h-BN (space group P63/mmc), N on B's site next to a vacancy of B, at the measured lattice, charge -2, spin 1/2, about C1 symmetry, nucleus: N with 1 N at 1.42 Å and 2 B at 1.46 to 1.52 Å, 1.42 Å from the atom with the most spin
functional: HSE06
net p spin on the atom (in its PAW sphere): 0.005 electrons

the aqueous cleavage of the Si-C bond of SiH-CH2 at a corner of the cage Si4(CH2)6, whose other corners bear H (a cluster model of SiC) by HF, 3 further explicit waters, etchant at 1 mol/L, an alternative to the lowest path found, dissociative path
functional: r2SCAN-D4/SMD//B3LYP-D4
remark: this method missed its lab check
Gibbs energy barrier at 25 °C (largest rise from the reactants or any minimum reached first): 184.4 kJ/mol

reaction Ti(CH3)2Cp2(g) + SiCl4(g) → TiSi(s) + 6 C2H2(g) + 4 HCl(g)
functional: RPBE//rev-vdW-DF2
remark: this method missed its lab check, putting depositions too far uphill
electronic reaction energy: 15.15 eV
reaction free energy with each gas at 1 bar (200 °C): 8.28 eV
reaction free energy with each gas at 1 bar (300 °C): 7.02 eV
reaction free energy with each gas at 1 bar (400 °C): 5.77 eV

clean Al(111), surface Al atom (bonded to 8 Al, and to O of the adsorbate; 0.2 Å above the adsorbate-free surface's top heavy atom; one of 2 alike) beside reacted RuO4 (split into O3Ru (on Al) and O (on Al)), surface concentration Γ = 0.91 nm⁻²
functional: r2SCAN+rVV10
remark: other products may be lower
shortest bond length Al-Al: 2.78 Å
longest bond length Al-Al: 2.96 Å
bond length Al-O (to the adsorbate): 1.85 Å

β-Si3N4(0001) surface with 6.0 NH2/nm² and 6.0 NH/nm², reaction N-H* + Ti(OMe)4 → N-Ti(OMe)3* + MeOH (first ligand exchange), simulation cell of area 1.50 nm²
functional: rev-vdW-DF2//r2SCAN+rVV10
remark: not checked against measurements
adsorption energy before reaction (negative if bound): -0.74 eV
reaction energy (from the separated reactants to the separated products): 0.17 eV
reaction energy (from the separated reactants to the adsorbed products, before desorption): -0.33 eV
desorption energy of the gaseous product: 0.50 eV

H-terminated Si(110) (one H per surface Si atom), etch step Br2(g) → Br (held as an anion, near the surface but with no covalent bond to it) + Br (on a further Si and its neighbour Si), with the surface's Si-Si parted (the first reaction of Br2 near the Si-Si chain bond of (*Si)(*SiH)2SiBr), in-plane cell area of 1.25 nm²
functional: transition-state theory on rev-vdW-DF2//r2SCAN+rVV10
remark: r2SCAN+rVV10 missed its lab check on barriers; a lower path may exist; another bond may react more easily
log10 of the rate of crossing the barrier in s⁻¹ (from the gas at 1 Torr, per free site, 25 °C): -4.3
log10 of the rate of crossing the barrier in s⁻¹ (from the gas at 1 Torr, per free site, 250 °C): -1.6
log10 of the rate of crossing the barrier in s⁻¹ (from the gas at 1 Torr, per free site, 600 °C): 0.0
log10 of the rate constant of crossing the barrier in s⁻¹ (from the adsorbed state, 25 °C): 0.2
log10 of the rate constant of crossing the barrier in s⁻¹ (from the adsorbed state, 250 °C): 5.3
log10 of the rate constant of crossing the barrier in s⁻¹ (from the adsorbed state, 600 °C): 8.1

gaseous CFCl2I, name: dichlorofluoroiodomethane
functional: G0W0@ωB97X-D3(BJ)//ωB97X-D3(BJ)
binding energy of occupied level 1 (counted from the highest, with levels of like energy grouped): 10.4 eV
binding energy of occupied level 2 (counted from the highest, with levels of like energy grouped): 12.0 eV
binding energy of occupied level 3 (counted from the highest, with levels of like energy grouped): 12.6 eV
binding energy of occupied level 4 (counted from the highest, with levels of like energy grouped): 13.2 eV
binding energy of occupied level 5 (counted from the highest, with levels of like energy grouped): 14.4 eV
binding energy of occupied level 6 (counted from the highest, with levels of like energy grouped): 14.8 eV

SiHCl3* dissociation to SiCl3* + H* over Si-precovered, Si-terminated TaSi2(10-12) (7.9 adatoms/nm²), A = 1.53 nm²
functional: harmonic transition-state theory on optB88-vdW//rev-vdW-DF2
remark: the same calculation in rev-vdW-DF2 missed its lab check on clean surfaces' barriers
log10 of the forward rate constant in s⁻¹ (200 °C): 4.5
log10 of the forward rate constant in s⁻¹ (300 °C): 5.8
log10 of the forward rate constant in s⁻¹ (400 °C): 6.7
log10 of the backward rate constant in s⁻¹ (300 °C, per site at unit coverages): 5.9
log10 of the reaction probability per collision from the gas (300 °C): -5.2

clean rutile GeO2 (110) surface, ordered monolayer of the thiol C10H5F17S (R-SH → RS* + H*, R = 1H,1H,2H,2H-perfluorodecyl, H* on a surface anion), molecules packed at 3.74 per nm², 2 to a cell
functional: rev-vdW-DF2
remark: this kind of calculation missed its lab check; sensitive to the slab's thickness; such changes were mostly too negative
change in work function on coating (the step in the vacuum level, with no band bending): -0.48 eV

polar orthorhombic (Pca21) HfO2 with Y on 6.25% of the cation sites and Nb on 6.25% of the cation sites, (001) film at +2% biaxial strain, one quasi-random Hf28Y2Nb2O64 cell, uniform polarization reversal with the polar and spacer layers swapping roles
functional: r²SCAN
remark: not checked against measurements
switching barrier: 6.0 meV per formula unit
energy of the reversed state relative to the start, with the dopants left in place: -1.6 meV per formula unit
spontaneous polarization (half the charge switched along c): 42.1 μC/cm²

intermediate in the aqueous oxidation of the Si-H bond of Si(OSiH3)(SiH3)2-H (a cluster model of silicon's native oxide) by ClO⁻, 3 further explicit waters, etchant at 1 mol/L, multistep oxidation; at this point: adduct
functional: ωB97M-V/SMD//B3LYP-D4
Si-H Wiberg bond order (bond to the leaving group): 0.89
intrinsic atomic orbital charge on the central Si: 0.69 e
intrinsic atomic orbital charge on the leaving H: -0.17 e

α-cristobalite SiO2(101) with 4.9 single silanols per nm², band of the umbrella of CH3 bonded to C (one mode per cell) at the reacting site after the step O-H* + Hf(MeCp)2Me(OMe) → O-Hf(MeCp)Me(OMe)* + MeCpH, 1.6 nm² cell
functional: GGA-PBEsol
remark: not checked against measurements; the product may have lower forms; rough, from few k-points
infrared intensity (per cell, summed over both in-plane directions): 0.3 km/mol